Q: What does HISS give for oxygen vacancy with incorporated sulfur near the interface between amorphous HfO2 and the amorphous In2O3 beneath it (0.6 Å deep in a-In2O3, measured from interface 1) (remark: one site in one model; a metastable level in HSE06; includes a wider rearrangement of the stack; the same calculation in HSE06 missed its lab check)?
A: The (+3/+2) charge transition level above the VBM of amorphous In2O3 is 1.00 eV and the (+1/0) charge transition level above the VBM of amorphous In2O3 is 1.47 eV.